Computed values

With GGA-PBEsol, we obtain for CuLiO2 (space group C2/m, no. 12) (temperature: 300) a lattice thermal conductivity in its best direction at 300 K by the Boltzmann equation in PBEsol of 30.01 W/(m K), a lattice thermal conductivity in its worst direction at 300 K by the Boltzmann equation in PBEsol of 4.98 W/(m K), a ratio of the best direction's lattice thermal conductivity to the worst's at 300 K by the Boltzmann equation in PBEsol of 6.02, a mean lattice thermal conductivity with one isotope of each element at 300 K by the Boltzmann equation in PBEsol of 14.06 W/(m K), a mean width of the phonons, as a share of their frequency, at 300 K by the Boltzmann equation in PBEsol of 3.9 % and a free path beyond which half of the heat is carried at 300 K by the Boltzmann equation in PBEsol of 14.4 nm.
Calculations on ReTa3Tc2 (space group Cmmm, no. 65) with r²SCAN yield a density of 15.97 g/cm³, an energy above competing phases of 1 meV/atom, a cohesive energy of 7.88 eV/atom and a states at Fermi level of 0.20 per eV per atom.